Crystal  Case  Method  Remark  Calculated mean energy of the majority-spin Nb d level in the gap relative to the VBM [eV]  Calculated lower edge of the majority-spin in-gap Nb d band relative to the VBM [eV]  Calculated upper edge of the majority-spin Nb d in-gap level relative to the VBM [eV]  Filling of the majority-spin Nb d level in the gap [%]  Percentage of the majority-spin Nb d level in the gap residing on Nb [%]
niobium-doped rutile GeO2 (P42/mnm), 2.08% Ge-site substitution, 7.5×10²⁰ cm⁻³  periodic neutral impurities, r2SCAN lattice of the undoped host, spin-orbit coupling neglected  LAK on r2SCAN geometries  not checked against measurements  2.36  2.36  2.37  100  81